Calculated properties

- SrTiO3 in Imma: r²SCAN shifted to the HSE06 gap onset of direct absorption at 1 per μm 3.72 eV, calculated onset above band gap 0.34 eV, onset of direct absorption at 10 per μm 4.04 eV, direct absorption at 589 nm 0.00 per μm, efficiency of an ideal solar cell 0.5 μm thick by direct absorption 0.5 %